With GW (G₀W₀@r2SCAN), we obtain for Sr2RhTaO6 in I4/m a computed minimum direct energy gap of 3.01 eV, a QP renormalization factor Z_VBM of 0.75, a Z(CBM) of 0.77, a computed energy gap including spin-orbit interaction of 2.95 eV and a computed spin-orbit-corrected direct band-gap energy of 2.95 eV.